Q: What does ωB97M-V/C-PCM//B3LYP-D4 give for the step [Si(O)(OSiH₃)₃]⁻ + H₂O → [Si(O)(OH)(OSiH₃)₂]⁻ + SiH₃(OH) in aqueous medium (1 M in pure H2O, no dissociation, no explicit solvent waters) (remark: checked against only a few measurements)?
A: The ΔG_rxn at 25 °C is 9.8 kJ mol⁻¹.

Q: What does ωB97M-V/C-PCM//B3LYP-D4 give for the formation of HCl and Si(OH)(SiH₃)(OSiH₃)₂ from HOCl and SiH(SiH₃)(OSiH₃)₂ in aqueous solution (1 M in pure H2O, no dissociation, no explicit solvent waters) (remark: checked against only a few measurements)?
A: The ΔG_rxn at 25 °C is -364.5 kJ mol⁻¹.